{"formula": "amorphous In-Zn-O with In:Zn = 1:2", "case": "O atom (of a hydroxyl; neighbours Zn at 2.00 Å (which has 4 O), In at 2.17 Å (6 O), In at 2.24 Å (6 O); H at 1.020 Å; 1.02 Å from the defect) at interstitial H (charge +1; as a hydroxyl; nearest metals Zn at 2.3 Å, Zn at 2.4 Å, In at 2.4 Å, Zn at 2.4 Å and In at 2.8 Å)", "xc": "HSE06 ΔSCF on r2SCAN geometries", "remark": "a learned potential made the glass; without the cell's charged background, about 0.2 eV higher per unit of positive charge", "O 1s chemical shift in binding energy, referenced to the average of all O sites in the defect-free film [eV]": 1.22}
{"formula": "Cl_O in low-density a-InGaZnO4 (5.53 g/cm³)", "case": "O site, original bond lengths Ga–O 1.86 Å, Zn–O 1.94 Å, In–O 2.32 and 2.40 Å, EF at the CBM, referenced to ½Cl2 and ½O2", "xc": "DD-PBE0", "remark": "a learned potential made the glass; not checked against measurements; one site in one model; the ion has left its site, so it's more like an interstitial near a neutral vacancy; includes a lasting rearrangement of the glass", "defect formation energy, q = -1 [eV]": 2.13}